DFT results

Q: What does PET-OMat-S (machine-learned potential) give for tetragonal CaPd2InGa(100) surface (space group P4/nmm, #129) (8.7 Å film)?
A: The surface formation energy is 0.79 J/m^2.

Task: estimate the BEEF-vdW result for tetragonal CrGeO4(110) surface (space group I41md, #109) (6.6 Å film).
Answer: magnetic moment per atom 0.33 μB/atom

Task: estimate the vdW-DF-cx result for orthorhombic PbSnS2(100) surface (space group Pmmn, #59) (8.2 Å film) (remark: doubtful: it includes the strain energy of another functional's geometry).
Answer: surface formation energy 0.40 J/m^2

Q: What does HISS give for Mn substituting for Ni in Ni3In (space group Pm-3m) (16.7% Mn)?
A: The density of states within about 0.4 eV of the Fermi energy is 0.271 states/eV per atom, the spin polarisation of the electronic states near the Fermi level is -11.14 %, the total magnetization of the cell is 6.679 μ_B and the highest spin moment of any atom is 4.266 μ_B.

Task: estimate the Stillinger-Weber (force field) result for tetragonal Cd2HgSSe2 (space group I-4m2, #119).
Answer: Voigt–Reuss–Hill shear modulus 29.19 GPa, modulus of elasticity (Hill average) 74.47 GPa, elastic constant C11 97.02 GPa, elastic constant C12 28.97 GPa, elastic constant C13 39.72 GPa and elastic constant C33 86.97 GPa

Task: estimate the DFT (r2SCAN) result for a neutral Rb vacancy in Rb2SrCdAs2 (space group P-4m2) (24-atom cell, from the pure elements).
Answer: formation energy 2.29 eV

Task: estimate the hybrid DFT (HSE06) result for cubic NiCuAl2(110) surface (space group Fm-3m, #225) (4.1 Å film) (remark: doubtful).
Answer: density of states within about 0.2 eV of the Fermi energy 0.218 states/eV per atom

Task: estimate the DFT (r2SCAN) result for LaCu2P2 (space group P4/nmm).
Answer: mean atomic volume 16.8 Å³ per atom

Q: What does PET-MAD-S 1.6 (machine-learned potential) give for neutral V_Mg in tetragonal Mg2Sc2Cu (space group I4/mmm, #139) (25-atom cell, from the pure elements)?
A: The formation energy is 1.29 eV.

Q: What does hybrid DFT (HSE06) give for orthorhombic Mg2CdS2Se(100) surface (space group Cmc21, #36) (12.3 Å film)?
A: The mean nearest-neighbour (NN) spacing is 2.441 Å, the vertical distance between the film's topmost and bottommost nuclei is 10.72 Å and the shortest nearest-neighbor distance is 2.355 Å.

Task: estimate the mBEEF result for Ni substituting for Pt (next to 3 Mg and 6 Sn) in MgPtSn (space group P-62m) (1 in 9) (remark: doubtful: it includes the strain energy of another functional's geometry).
Answer: substitution energy 0.90 eV

Task: estimate the hybrid DFT (HSE06) result for monoclinic CaMnF6(100) surface (space group C2/m, #12) (3.9 Å film).
Answer: surface formation energy 0.36 J/m^2